Computed values

Compound	System	Method	Remark	Result
extra K atom in amorphous sp²-bonded BN	E_F at midgap	PBEsol on r2SCAN geometries	not checked against measurements; the glass is a bond-switching model; the guest binds to a flaw of the glass in some cells; this method may prefer other sites	most stable charge state 1 e
gas-phase dissociation AuMe2(PMe3) → AuMe2 + PMe3	-	PBE0-D3(BJ)//ωB97X-D3(BJ)	not checked against measurements	bond dissociation energy at 0 K 1.18 eV